First-principles data

HSE06 on r2SCAN+rVV10 geometries predicts that HfO2 (Pca2₁) doped with Si at 6.25% of the cation sublattice (stress-free, one quasi-random Hf30Si2O64 cell, uniform polarization reversal with the polar and spacer layers swapping roles) has a computed bandgap (at the transition state) of 6.46 eV.
DFT-r2SCAN gives P42/nmc tetragonal ZrO2 containing 6.25% lanthanum and 6.25% tantalum on the metal sites (clamped to the polar phase's (001) plane at 0% biaxial strain, in its own lowest orientation, one quasi-random Zr28La2Ta2O64 cell) (remark: not checked against measurements) a computed bandgap (counting any defect levels) of 4.43 eV.
HSE06 on r2SCAN+rVV10 geometries gives a periodic stack of TiO2 and GeO2 (110) layers sharing one rutile lattice (3 and 1 cation planes in turn, stress-free, space group Pmmm) (remark: not checked against measurements) a computed bandgap of 3.27 eV.
HSE06 on r2SCAN+rVV10 geometries predicts that monoclinic ZrO2 (P21/c) with compensating vacancies on 3.12% of the O sites and 12.5 cat.% La successively filling adjacent cation planes perpendicular to the b axis of the polar phase (stress-free, Zr28La4O62 cell) (remark: not checked against measurements) has a computed bandgap (counting any defect levels) of 4.87 eV.
DFT (LDA) gives tetragonal (P42/nmc) HfO2 co-doped with La on 12.5% and Ge on 6.25% of the cation sites, with compensating vacancies on 3.12% of the O sites (stress-free, one quasi-random Hf26La4Ge2O62 cell) (remark: not checked against measurements; the tetragonal cell is distorted, and is tetragonal only on average) a computed bandgap (counting any defect levels) of 3.97 eV.
HSE06 on r2SCAN+rVV10 geometries gives defective monoclinic HfO2 (P21/c) containing non-charge-compensated O vacancies, 3.12% of O sites (clamped to the polar phase's (111) plane at 0% biaxial strain, in its own lowest orientation, Hf32O62 cell) (remark: not checked against measurements; the monoclinic phase is strongly distorted) a computed bandgap (counting any defect levels) of 2.12 eV.
HSE06 on r2SCAN+rVV10 geometries gives charge-compensated Mg-doped tetragonal Hf0.5Zr0.5O2 (P42/nmc) with Mg on 9.38% of cation sites and vacancies on 4.69% of O sites (stress-free, one quasi-random Zr15Hf14Mg3O61 cell) (remark: not checked against measurements) a computed bandgap (counting any defect levels) of 5.47 eV.
DFT-HSE06 gives wurtzite AlN with substitutional Ca on 18.8% of cations, charge-compensated by N vacancies on 6.25% of the N sublattice (stress-free, one quasi-random Al39Ca9N45 cell) (remark: this method missed its lab check) a computed bandgap (counting any defect levels) of 1.86 eV.
HSE06 on r2SCAN+rVV10 geometries predicts that polar orthorhombic (Pca21) HfO2 with Sc on 12.5% of the cation sites and compensating vacancies on 3.12% of the O sites (stress-free, one quasi-random Hf28Sc4O62 cell, lowest unconstrained path found for polarization reversal in 32 formula units) has a computed bandgap (at the transition state) of 5.92 eV.
DFT-PBEsol gives a rutile cell of 8 TiO2 formula units with 1 Ti replaced with Be and 1 O atom removed (lowest arrangement found, stress-free, space group P1) (remark: not checked against measurements) a computed bandgap of 2.38 eV.
HSE06 on r2SCAN+rVV10 geometries gives the 180° domain wall on (10-10) in wurtzite AlN (the zigzag inversion boundary IDB*, at -3% biaxial strain across the polar axis) (remark: not checked against measurements; small changes of the gap are unreliable) a computed bandgap (of a single domain, on the supercell's k-mesh) of 6.07 eV, a computed bandgap (with the walls, on the supercell's k-mesh) of 6.07 eV, a valence-band edge shift with respect to the single domain of -0.02 eV and a conduction band offset relative to a single domain of -0.03 eV.
DD-PBE0 on r2SCAN+rVV10 geometries predicts that anatase-phase TiO2 in which 1 La and 1 Ta replace Ti atoms in a cell of 16 formula units (lowest arrangement found, stress-free, space group C2) (remark: not checked against measurements) has a computed bandgap of 3.46 eV.
HSE06 on r2SCAN+rVV10 geometries gives tetragonal (P42/nmc) ZrO2 with Ba on 6.25% of the cation sites and compensating vacancies on 3.12% of the O sites (clamped to the polar phase's (001) plane at -2% biaxial strain, in its own lowest orientation, one quasi-random Zr30Ba2O62 cell) (remark: not checked against measurements; the tetragonal cell is distorted, and is tetragonal only on average) a computed bandgap (counting any defect levels) of 5.33 eV.
HSE06 on r2SCAN+rVV10 geometries predicts that polar o-Hf0.5Zr0.5O2 with 6.25% of the cations replaced by Sc and 1.56% of the O sites left vacant as compensation ((111) film at +3% biaxial strain, one quasi-random Hf15Zr15Sc2O63 cell, lowest unconstrained path found for polarization reversal in 32 formula units) has a computed bandgap (at the transition state) of 5.36 eV.
HSE06 on r2SCAN+rVV10 geometries gives wurtzite Al0.67Sc0.33N with Ga on 8.33% of the cation sites ((0001) film at 0% biaxial strain, one quasi-random Al28Sc16Ga4N48 cell, uniform polarization reversal through the layered hexagonal structure) a computed bandgap (at the transition state) of 2.64 eV.
HSE06 on r2SCAN+rVV10 geometries gives wurtzite AlN with Lu on 8.33% of the cation sites ((0001) film at -3% biaxial strain, one quasi-random Al44Lu4N48 cell) (remark: this method missed its lab check) a computed bandgap (counting any defect levels) of 5.44 eV.
DFT (LDA) predicts that non-polar orthorhombic Hf0.5Zr0.5O2 (space group Pbcn) (clamped to the polar phase's (001) plane at -2% biaxial strain, in its own lowest orientation, one quasi-random Hf16Zr16O64 cell) (remark: not checked against measurements) has a computed bandgap of 4.66 eV.
DFT-r2SCAN predicts that polar orthorhombic (Pca21) Hf0.5Zr0.5O2 with Ca on 3.12% of the cation sites and compensating vacancies on 1.56% of the O sites (clamped to the polar phase's (111) plane at +2% biaxial strain, in its own lowest orientation, one quasi-random Zr16Hf15CaO63 cell) (remark: not checked against measurements) has a computed bandgap (counting any defect levels) of 4.02 eV.
DFT-r2SCAN gives Mg/Hf co-substituted wurtzite-type AlN with cation fractions x_Mg = 12.5% and x_Hf = 12.5% and the dopants fully segregated to every second cation plane normal to [0001] (stress-free, Al36Mg6Hf6N48 cell) (remark: the same calculation in HSE06 missed its lab check) a computed bandgap (counting any defect levels) of 2.91 eV.
DFT-HSE06 predicts that wurtzite GaN co-doped with Ca (25% of cation sites) and Ge (25% of cation sites) (stress-free, one quasi-random Ga24Ca12Ge12N48 cell) (remark: this method missed its lab check) has a computed bandgap (counting any defect levels) of 1.91 eV.
HSE06 on r2SCAN+rVV10 geometries predicts that monoclinic ZrO2 (P21/c) alloyed with Ti at 9.38% of the metal sites (stress-free, one quasi-random Zr29Ti3O64 cell) (remark: not checked against measurements) has a computed bandgap (counting any defect levels) of 4.63 eV.
optB86b-vdW predicts that a 4-layer stack of H-MoTe2 in AbA BcB CbC BcB stacking (sites lettered from the bottom, anions in capitals) (remark: not checked against measurements) has a computed bandgap of 0.83 eV.
HSE06 on r2SCAN+rVV10 geometries predicts that wurtzite AlN doped with 16.7% Sc on the cation sites ((0001) film at -2% biaxial strain, one quasi-random Al40Sc8N48 cell, uniform polarization reversal through the layered hexagonal structure) has a computed bandgap (at the transition state) of 3.27 eV.
HSE06 on r2SCAN+rVV10 geometries predicts that Zr-doped wurtzite Al0.75Sc0.25N with Zr on 6.25% of cation sites and charge-compensating vacancies on 2.08% of cation sites (stress-free, one quasi-random Al32Sc12Zr3N48 cell, uniform polarization reversal through the layered hexagonal structure) has a computed bandgap (at the transition state) of 2.92 eV.